HSE run on half-Heusler TiPtGe, +1% uniaxial strain along [111] finished: computed direct band gap = 2.519 eV
vdW-DF-cx run on Ga3AlN3As [No. 6], +2.4% biaxial strain in the (001) plane finished: computed band gap Eg = 0.00 eV
MS2 run on BaSrAuSb [F-43m] finished: atomic volume = 32.3 Å^3/atom
GGA-PBEsol run on Pb3GeS4 [No. 38], on the lattice of Pb3SnS4 (remark: without LO-TO splitting) finished: highest-frequency Γ mode without LO–TO splitting = 296 1/cm
HSE run on Na3AuTe2 [No. 167] finished: computed band gap Eg = 2.73 eV
PET-OMat-S (machine-learned potential) run on Cs4Cu3Ag [No. 25] (remark: without LO-TO splitting) finished: highest-frequency Γ mode without LO–TO splitting = 182 1/cm
r²SCAN run on Cd4Al2AsPN8 [No. 6] finished: highest zone-center phonon frequency of the computed cell = 937.8 1/cm, ΔE_mix vs. Pmn21 Cd2AlPN4 and Pmn21 Cd2AlAsN4 = 4.542 meV/atom
GGA-PBEsol run on 2H-ScCuO2 [P63/mmc], +1.12% shear strain between [0001] and [11-20] (remark: without LO-TO splitting) finished: highest-frequency Γ mode without LO–TO splitting = 740 1/cm
PET-OMat-S (machine-learned potential) run on In4Al2PSb5 [No. 156], -1.5% biaxial strain in the (0001) plane finished: energy relative to the unstrained structure = 4.103 meV/atom, mean in-plane stress σ∥ (positive = tensile) = -1.373 GPa
GGA-PBEsol run on Ba3SrZn2P2Sb2 [No. 6] finished: atomic volume = 31.7 Å^3/atom
r²SCAN run on MnHfO3 [R-3], on the lattice of MnPtO3 finished: magnetic moment = 0.00 μB per atom
LDA run on TaWMo2N4 [No. 164], at 3 GPa finished: density of electronic states g(E) within roughly 0.2 eV on either side of the Fermi level = 0.324 states/eV per atom
HSE run on ZnIn2SnO6 [No. 146], +1.2% uniaxial strain along [0001] finished: computed band gap Eg = 2.94 eV
r²SCAN+D3(BJ) run on Cs2GeCl5I [No. 107] finished: E_f = -1.62 eV per atom
GGA-PBEsol run on Ta3NbMo2C6 [No. 156] finished: E_f = -0.42 eV per atom
PET-OMat-S (machine-learned potential) run on ZrTi2Nb6 [No. 69] finished: E_f = 0.05 eV per atom
LC-ωPBE run on Bi4TeSe5 [Cm] finished: computed direct band gap = 4.471 eV
r²SCAN run on Hf4PbSiAs6 [No. 121] finished: atomic volume = 19.5 Å^3/atom
HSE run on β-SrBr2 [Fm-3m] finished: computed band gap Eg = 5.33 eV
MACE-MPA-0 (machine-learned potential) run on TiMo2Cu [No. 216] finished: atomic volume = 15.0 Å^3/atom
PET-MAD-S 1.6 (machine-learned potential) run on LiZrPtGa [No. 216], +3% biaxial strain in the (001) plane finished: energy relative to the unstrained structure = 8.741 meV/atom, mean in-plane stress σ∥ (positive = tensile) = 3.193 GPa
GGA-PBEsol run on RuAl7 [No. 10] finished: density of electronic states g(E) within roughly 0.2 eV on either side of the Fermi level = 0.388 states/eV per atom, modulus of rigidity (Hill average) = 46.20 GPa, aggregate Young's modulus Y (VRH) = 121.5 GPa, Poisson's ratio (Hill) = 0.315, vL (polycrystal) = 6.585 km/s, transverse acoustic velocity vT in polycrystalline form = 3.424 km/s
HSE run on InAl4SbAs4 [No. 160] finished: computed band gap Eg = 1.34 eV
r²SCAN run on chalcopyrite CuInS2 [I-42d], +3% biaxial strain in the (001) plane finished: lowest optical-branch frequency at the BZ center (negative for an imaginary mode) = 71.16 1/cm
LDA run on Sr2TeCl2 [No. 164] finished: modulus of rigidity (Hill average) = 19.10 GPa, aggregate Young's modulus Y (VRH) = 50.29 GPa, elastic stiffness c11 = 65.25 GPa, elastic stiffness c12 = 34.40 GPa, elastic stiffness c13 = 37.00 GPa
MACE-MPA-0 (machine-learned potential) run on CdMnTe2 [No. 25] (remark: not the ground state) finished: atomic volume = 34.8 Å^3/atom
WC run on Al2CO [No. 115] (remark: doubtful: it includes the strain energy of another functional's geometry) finished: E_f = -1.28 eV per atom
r²SCAN run on ZnO [P63mc] finished: atomic volume = 11.8 Å^3/atom
PBEsol on HSE06 bands + spin-orbit coupling run on HfAuGa [F-43m], +2% biaxial strain in the (001) plane finished: electron mobility averaged over all directions at room temperature = 282.5 cm² V⁻¹ s⁻¹, electron mobility at room temperature averaged over directions in the strained plane = 364.0 cm² V⁻¹ s⁻¹, 300 K electron mobility, perpendicular to the plane of strain = 119.5 cm² V⁻¹ s⁻¹, hole mobility μh at room temperature (averaged over directions) = 127.6 cm² V⁻¹ s⁻¹, mean mobility of holes parallel to the strained plane at room temperature = 114.2 cm² V⁻¹ s⁻¹, hole drift mobility perpendicular to the plane of strain (T = 300 K) = 154.4 cm² V⁻¹ s⁻¹
SevenNet-l3i5+D3(BJ) (machine-learned potential) run on CaSn2N2 [No. 166] (remark: doubtful: it relaxed to a cell whose proportions differ from the given one's by over 8%) finished: E_f = -0.54 eV per atom
HSE06+BSE run on Li2SnF6 [No. 162] finished: exciton binding energy (lowest direct state) = 2.723 eV, energy of the lowest optically active exciton = 5.467 eV, n_BSE(589 nm) = 1.511
GGA-PBEsol run on CsPdCl3 [No. 12] finished: transverse acoustic velocity vT in polycrystalline form = 0.926 km/s, θD from the mean sound velocity = 97.44 K